First-principles data

At the PBEsol on rescaled r²SCAN geometries level, He trapped at a vacancy of Al in Ti2AlC (P63/mmc) (He next to 3 Ti) (remark: not checked against measurements) shows an Eb of interstitial He to the vacancy (no ZPE, Eb > 0 for attraction) of 1.80 eV and an Eb(He–vacancy) for interstitial He (positive = bound, incl. r²SCAN ZPE) of 1.82 eV. At the PBEsol on rescaled r²SCAN geometries level, He trapped at a vacancy of W in WSi2 (I4/mmm) (He next to 10 Si and 4 W) (remark: not checked against measurements) shows an Eb of interstitial He to the vacancy (no ZPE, Eb > 0 for attraction) of 4.20 eV and an Eb(He–vacancy) for interstitial He (positive = bound, incl. r²SCAN ZPE) of 4.24 eV. According to RPBE on rescaled r²SCAN geometries, the V_Ta–He complex in TaC (Fm-3m, #225) (He adjacent to 6 C) (remark: not checked against measurements) has an Eb of interstitial He to the vacancy (no ZPE, Eb > 0 for attraction) of 4.90 eV and an Eb(He–vacancy) for interstitial He (positive = bound, incl. r²SCAN ZPE) of 4.94 eV. According to r²SCAN+rVV10 on rescaled r²SCAN geometries, the V_Si–He complex in TiSi2 (Cmcm, #63) (lowest-energy Si site, He coordinated by 6 Ti and 6 Si) (remark: not checked against measurements) has an Eb of interstitial He to the vacancy (no ZPE, Eb > 0 for attraction) of 2.39 eV and an Eb(He–vacancy) for interstitial He (positive = bound, incl. r²SCAN ZPE) of 2.44 eV. At the RPBE on rescaled r²SCAN geometries level, the V_Si–He complex in IrSi (Pnma, #62) (6 Ir and 2 Si around the helium atom) (remark: not checked against measurements) shows an Eb of interstitial He to the vacancy (no ZPE, Eb > 0 for attraction) of 1.79 eV and an Eb(He–vacancy) for interstitial He (positive = bound, incl. r²SCAN ZPE) of 1.86 eV.